{"formula": "S2SeZn3", "sg": "P3m1, No. 156", "case": "(0001) in-plane biaxial strain of +4.5%, no out-of-plane cell relaxation", "xc": "DFT (r2SCAN)", "calculated Eg (direct) [eV]": 1.758}
{"formula": "AlNbO6Pb2", "sg": "Amm2, No. 38", "case": "ordering with Amm2 symmetry, 67% of pairs unlike", "xc": "SevenNet-0+D3(BJ) (machine-learned potential)", "highest zone-center phonon frequency of the computed cell [cm^-1]": 848.8, "ΔE relative to the Pmm2 configuration [meV per atom]": 19.55}
{"formula": "O2Ta", "case": "2D sheet", "xc": "DFT (PBE)", "electronic density of states near the Fermi level (within about 0.2 eV) [states/eV per atom]": 0.692}
{"formula": "ordered KTa0.5Nb0.5O3", "sg": "Fm-3m, No. 225", "xc": "MACE-MPA-0+D3(BJ) (machine-learned potential)", "atomic volume [Å3/atom]": 13.0}
{"formula": "Si5Sn", "sg": "Imm2, No. 44", "case": "(001) in-plane biaxial strain of -3%, no out-of-plane cell relaxation", "xc": "PET-OMAD-S (machine-learned potential)", "energy difference ΔE with respect to the unstrained lattice [meV per atom]": 22.94, "average in-plane normal stress (+ tensile, − compressive) [GPa]": -5.928}
{"formula": "Ge2TaTi", "sg": "Pmm2, No. 25", "case": "(001) in-plane biaxial strain of +3.6%, no out-of-plane cell relaxation", "xc": "DFT (PBEsol)", "avg. NN distance rNN [Å]": 2.781, "minimum first-shell distance around Ta [Å]": 2.790, "maximum distance from Ta to its first-shell neighbors [Å]": 3.065}
{"formula": "Ti7Ag3Al4", "sg": "P4mm", "xc": "DFT (PBEsol)", "remark": "doubtful: it includes the strain energy of another functional's geometry", "ΔHf [eV atom⁻¹]": -0.22}
{"formula": "Cl3Y", "sg": "P6_3/m, No. 176", "case": "uniaxial [0001] strain of -2.4%, laterally clamped", "xc": "DFT (r2SCAN)", "remark": "doubtful", "direction-averaged hole mass mh (harmonic mean) [mₑ]": 1.246}
{"formula": "O6PbSnTi2", "sg": "P4/mmm, No. 123", "xc": "MACE-MPA-0 (machine-learned potential)", "lowest ω_opt(Γ) (< 0 if imaginary) [cm^-1]": -187.6}
{"formula": "ordered In0.75Ga0.25P", "sg": "Pmmm, No. 47", "xc": "RPBE", "atomic volume [Å3/atom]": 22.4}
{"formula": "Ga3Nd", "sg": "Pm-3m, No. 221", "xc": "DFT (PBEsol)", "net magnetization [Bohr magnetons per atom]": 0.00}
{"formula": "Ru5Pt", "sg": "P-6m2", "case": "-0.75% biaxial strain in the (0001) plane", "xc": "DFT (r2SCAN)", "atomic volume [Å3/atom]": 13.7}
{"formula": "CdSnO3", "sg": "Cm", "case": "-1% biaxial strain in the (100) plane", "xc": "DFT (PBE)", "maximum distance from Cd to its first-shell neighbors [Å]": 2.348, "strain along the (100) plane normal [%]": 0.778}
{"formula": "Al4C4Hf", "sg": "P-3m1, No. 164", "xc": "SevenNet-l3i5 (machine-learned potential)", "atomic volume [Å3/atom]": 11.8}
{"formula": "ZnO", "sg": "R-3m", "case": "on the lattice of NiO", "xc": "DFT (PBEsol)", "remark": "doubtful", "calculated electronic band gap [eV]": 1.35, "experiment": "unstrained ZnO (wurtzite, P63mc): band gap = 3.2 eV"}
{"formula": "Ag4Ru", "sg": "P-1, No. 2", "xc": "DFT (LDA)", "remark": "not the ground state", "net magnetization [Bohr magnetons per atom]": 0.00}